Calculated properties

Q: What does hybrid DFT (HSE06) give for monoclinic Hg₂SSe₅Zn₄ (space group Cm)?
A: The calculated electronic band gap is 1.38 eV.